Calculated properties

NbCo8 (I4/mmm)
functional: r2SCAN
mean interband ε2 from 800 to 2500 nm: 52